Simulation summary

When Sc3Hf2ZrN6 in C2/m is calculated with r²SCAN, the E_form is -2.12 eV atom⁻¹. We ran r2SCAN+D3(BJ) on Ba2HfOS3 in Immm and found that its E_form is -2.68 eV atom⁻¹.